scandium magnesium oxide Sc2MgO (R3m) / r2SCAN / unscreened free-carrier plasma energy ħω_p 2.63 eV / lowest bare plasma energy over all polarisations 1.42 eV / lowest plasmon frequency 9.02 eV / LSPR quality factor −ε′/ε″ (λ = 633 nm) 0.32 / total solar absorptance of an opaque surface 40 % / T_lum (film thickness 10 nm) 35 %
Hg4PaI5 (I4/m) / r2SCAN+rVV10 / centroid of the occupied I 5p PDOS (E_VBM = 0) -2.52 eV
Ti4TaMo intermetallic (C2/m) / r2SCAN / abs(m_spin) on Ti (SOC) 0.20 Bohr magnetons
BaHg2(BO3)2 (P-1) / r2SCAN / mean atomic volume 15 Å3/atom
lithium copper osmium oxide Li4CuOsO6 (C2) / HSE06 / theoretical E_gap 1.3 eV
terbium cobalt silicide TbCoSi (Pnma) / r2SCAN / first-neighbor distance r(Co–Si) 2.38 Å / first-neighbor distance r(Tb–Co) 2.81 Å
C15H20BrNO3 (P21) / r2SCAN+rVV10 / average Bader volume of C 9.4 Å³ / average Bader volume of H 5.9 Å³ / average Bader volume of O 15.9 Å³ / average Bader volume of N 12.4 Å³ / average Bader volume of Br 33.8 Å³
sodium actinium technetium nitride Na2AcTcN4 (Pmn21) / HSE06 / theoretical minimum direct band gap 3.06 eV / theoretical SOC-corrected band gap 2.99 eV / theoretical spin-orbit-corrected direct band-gap energy 3.02 eV
hafnium silver gold nitride Hf4AgAuN2 (Amm2) / r2SCAN / N(E_F) including spin-orbit coupling 0.27 per eV per atom
Nb2Co3Ni3 intermetallic (Pmmm) / r2SCAN / intraband plasma frequency 3.05 eV / root mean square (RMS) electron velocity on the Fermi surface 2.72 ×10⁵ m/s / bulk resistivity × electron mean free path 19.8 ×10⁻¹⁶ Ω m² / min. plasma freq. 2.76 eV / largest principal plasma frequency 3.25 eV / product of resistivity and electron mean free path along the most favourable axis 16.0 ×10⁻¹⁶ Ω m²
Sc2ZrGa9 intermetallic (P4/mmm) / r2SCAN / reflectance at 450 nm 67 % / reflectance at 550 nm 64 % / reflectance at 633 nm 63 % / reflectance at 650 nm 62 %
Y6PdAl intermetallic (I4/mmm) / r2SCAN / theoretical E_gap 0.0 eV
Ca3SiO4Cl2 (P21/c) / r2SCAN / electric field gradient V_zz at Si 1.47 ×10²¹ V/m² / asymmetry parameter of the electric field gradient at Si 0.28
Li2PoO3 (Cmme) / r2SCAN+rVV10 / electron effective mass 1.10 m₀
BaAu2GeSe2S2 (C2) / r2SCAN+rVV10 / magnitude of e²qQ/h at the Ge site 5.60 MHz / highest nuclear quadrupole resonance frequency of germanium 0.910 MHz / electric field gradient V_zz at Se -29.2 ×10²¹ V/m² / asymmetry parameter of the electric field gradient at Se 0.81 / electric field gradient V_zz at S -12.3 ×10²¹ V/m² / asymmetry parameter of the electric field gradient at S 0.93
thallium calcium tin chloride Tl2CaSnCl6 (R3) / r2SCAN+rVV10 shifted to the HSE06 gap / long-wavelength index of refraction 1.95 / clamped-ion dielectric permittivity ε(∞) 3.80 / n(589 nm) 2.01 / Δn (long-wavelength limit) 0.041 / optical birefringence at 589 nm 0.043 / Abbe number (ν_d) 21